At the DD-PBE0 on HSE06 geometries level, the zirconium-hafnium pair (Zr_{Al}–Hf_{Al}) in alpha-Al2O3 in No. 167 (charge -1, spin 1/2, about C1 symmetry, nucleus: Al with 6 O at 1.82 to 1.99 Å, 3.23 Å from the atom with the most spin) shows an aluminum-27 nuclear quadrupole coupling eQV_zz/h of -4.49 MHz and a site spin magnetisation (Voronoi-cell integration) of 0.006 electrons. At the r²SCAN on HSE06 geometries level, a vanadium-on-aluminum substitution in AlN (charge -1, spin 3/2, about C1 symmetry, nucleus: Al with 4 N at 1.84 to 1.90 Å, 3.13 Å from the atom with the most spin) shows an aluminum-27 nuclear quadrupole coupling eQV_zz/h of -3.87 MHz and a site spin magnetisation (Voronoi-cell integration) of 0.010 electrons.